{"compound": "m-HfO₂ (100) slab in vacuum (P21/c, 6 cation layers)", "system": "HCl coverage of 2 per 27 Å² on each side", "method": "one-shot HSE06 on r²SCAN+rVV10 orbitals and geometries", "remark": "not checked against measurements; sensitive to the arrangement of H; the k-mesh can miss a band edge", "electron affinity (from the bulk band edge, mean of both faces) [eV]": 3.60}